Simulation summary

Compound; System; Theory; Remark; Highest filled level relative to the wurtzite phase's (aligned at the anions) [eV]; Lowest empty level relative to the wurtzite phase's (aligned at the anions) [eV]
rock salt GaN with As on 2.08% of the anion sites; stress-free, Ga48N47As cell; HSE06 on r2SCAN+rVV10 geometries; not checked against measurements; 0.05; -1.36